With PBE, we obtain for Be$_3$ZnO$_4$ (space group #121) a mean electronic relative permittivity of 3.443, a long-wavelength refractive index (mean over directions) of 1.855 and a birefringence (extraordinary less ordinary index) of -0.005.

With PBE+D3(BJ), we obtain for ZnO (space group P42/mnm) (remark: doubtful) a mean electronic relative permittivity of 5.114. Measurements on ZnO (wurtzite, P63mc) find an electronic permittivity of 3.75.